First-principles data

hydroxylated m-HfO2(-111) slab with 2.3 singly coordinated and 2.3 bridge-bonded OH groups per nm² of surface, surface Hf atom (bonded to 6 O, and to Cl of the adsorbate; 1.9 Å below the adsorbate-free surface's top heavy atom; one of 2 alike) beside intact adsorbed SnCl4, surface coverage 0.76 nm⁻² by HSE06 ΔSCF on r2SCAN+rVV10 geometries (remark: its lab check passed, but had no case like this; a bond of the surface opens; less sure for a transition metal in a compound) => Hf 4f7/2 binding energy shift relative to the substrate peak 0.02 eV